[harmonic transition-state theory on rev-vdW-DF2] elementary step AlH3(N(CH3)3)(ads) → AlH3(ads) + N(CH3)3(ads) on Mo(110) bearing a Cl precoverage of 8.0 nm⁻², 1.12 nm² cell (remark: this method missed its lab check on clean surfaces' barriers; the barrier may be too high, as the path starts above the reactants' lowest state; the layer rearranges into a higher form than its reference, and a lower one may exist; only an estimate, as no saddle converged; may be too fast, as any rise to the separated fragments isn't counted): log10 of the reaction probability per collision from the gas (300 °C, if the layer doesn't block it) = -7.0
[harmonic transition-state theory on rev-vdW-DF2] *CH3CH(CH3)OH → *CH3CH(CH3)O + *H on Ru(0001) predosed with oxygen to 9.8 atoms nm⁻², 1.02 nm² cell (remark: this method missed its lab check on clean surfaces' barriers; any barrier to entering the layer is left out; may be too fast, as any rise to the separated fragments isn't counted): log10 of the reaction probability per collision from the gas (300 °C, if the layer doesn't block it) = -3.2
[harmonic transition-state theory on optB88-vdW//rev-vdW-DF2] the reaction CH3CH2OH* → CH3CHOH* + H* on Ir(111) precovered with 2.5 Me-amd per nm², 1.61 nm² cell, Me-amd: N,N'-dimethylacetamidinate (remark: the same calculation in rev-vdW-DF2 missed its lab check on clean surfaces' barriers; any barrier to entering the layer is left out): log10 of the reaction probability per collision from the gas (300 °C, if the layer doesn't block it) = -3.3
[harmonic transition-state theory on r²SCAN+rVV10//rev-vdW-DF2] the reaction HCOOH* → HCO* + OH* on Rh(211) precovered with 1.7 acac per nm², 1.78 nm² cell, acac: acetylacetonate (remark: the same calculation in rev-vdW-DF2 missed its lab check on clean surfaces' barriers; any barrier to entering the layer is left out; the slab's lower magnetic state isn't used): log10 of the reaction probability per collision from the gas (300 °C, if the layer doesn't block it) = 0.0